Compound; Space group; Case; Functional; Remark; Phonon-limited resistivity at 300 K [μΩ cm]
trigonal Nb5 Ta4; P-3m1; -; PBEsol; -; 19
rhombohedral Mo1 P3 Ta1 W1; R3; -; PBEsol; -; 15
hexagonal In3 Ru2 Ta3; P-62m; -; PBEsol; doubtful; 186
BaRh2Ga; R-3m; -; r²SCAN; -; 48
trigonal Al3 Cu2 W3; P3m1; -; r²SCAN; -; 82
monoclinic Mo1 Zn1; P21/m; -; PBEsol; -; 19
Ta3Mo5; P4mm; -; PBEsol; -; 6
La4N3; Pm-3m; -; r²SCAN; -; 54
rhombohedral Au1 Ca1 Zn2; R3m; -; PBEsol; -; 24
tetragonal Pt2 Sr1 Ti2; I4/mmm; lattice fixed to that of SrZr2Pt2; PBEsol; -; 26
tetragonal In1 Ru2 Sn1; P4/mmm; -; PBEsol; -; 7
rhombohedral C1 In1 Zr2; R3m; lattice fixed to that of Nb2InC; PBEsol; -; 14